{"formula": "monoclinic La2PtSi2", "sg": "C2/m", "xc": "BEEF-vdW", "density of states N(E) averaged over approximately EF ± 0.4 eV [states/eV per atom]": 0.662}
{"formula": "BaLa8Ir4", "sg": "P-1", "xc": "PBEsol", "density of states N(E) averaged over approximately EF ± 0.4 eV [states/eV per atom]": 0.901}
{"formula": "monoclinic Ti5Pt4NiGe5", "sg": "Cm", "case": "neutral germanium-site vacancy (site 2 of 5), cell size N_atoms = 45", "xc": "SCAN+rVV10", "remark": "doubtful: the moment doesn't fit the electron count, so bands are partly filled on this k-mesh", "theoretical maximum bandgap in the neighbourhood of the Fermi energy [eV]": 0.252, "theoretical occupied-unoccupied gap [eV]": 0.000}
{"formula": "monoclinic Bi2Sb3GaTe9", "sg": "Cm", "xc": "rVV10", "formation energy [eV/atom]": -0.1}
{"formula": "tetragonal SrMg2Zn2", "sg": "I4/mmm", "case": "(100) facet, 11.0 Å slab", "xc": "HSE06", "remark": "doubtful: it includes the strain energy of another functional's geometry", "E_surf [J/m^2]": 0.7}
{"formula": "orthorhombic La2Pt3HfGe4", "sg": "C222", "xc": "PBEsol", "density of states N(E) averaged over approximately EF ± 0.4 eV [states/eV per atom]": 0.392}
{"formula": "monoclinic Ba2Cu4Zn5", "sg": "C2/m", "case": "(001) facet, 18.7 Å slab", "xc": "r²SCAN+SOC", "remark": "doubtful: it includes the strain energy of another functional's geometry", "E_surf [J/m^2]": 0.8}
{"formula": "monoclinic SrTiP2O8", "sg": "C2/c", "case": "chlorine substituting for oxygen (site 4 of 4), Cl doping level: 3.12%", "xc": "r2SCAN", "unit cell dimension a [angstrom]": 16.62, "b [angstrom]": 5.243, "unit cell dimension c [angstrom]": 8.258, "average nearest-neighbor distance at the doped site [angstrom]": 2.039, "relative change in volume per atom [%]": 2.326}
{"formula": "orthorhombic NpSi", "sg": "Cmcm", "case": "(001) facet, 17.0 Å slab", "xc": "PBEsol", "E_surf [J/m^2]": 1.7}
{"formula": "orthorhombic InGa5As3Sb3", "sg": "Pmm2", "xc": "PBEsol", "theoretical occupied-unoccupied gap [eV]": 0.000}
{"formula": "Ruddlesden-Popper Sr3Fe2O6", "sg": "I4/mmm", "xc": "r2SCAN", "remark": "not the ground state", "density of states N(E) averaged over approximately EF ± 0.4 eV [states/eV per atom]": 0.160, "spin polarization near the Fermi level [%]": -47.96, "highest spin moment of any atom [μ_B]": 3.775}
{"formula": "AuGa", "sg": "Pnma", "case": "(100) surface, 6.1 Å film", "xc": "r2SCAN", "mean NN distance [angstrom]": 2.600, "slab thickness between the outermost nuclei [angstrom]": 4.962, "minimum atomic pair distance r_min [angstrom]": 2.597}